Computed values

Q: What does DFT-PBEsol give for CaPt₅ (No. 191) (+2% biaxial strain in the (11-20) plane)?
A: The DOS within ~0.2 eV of E_F is 0.615 states/eV per atom, the total energy per atom referenced to zero strain is 15.53 meV atom⁻¹ and the average in-plane normal stress (+ tensile, − compressive) is 6.875 GPa.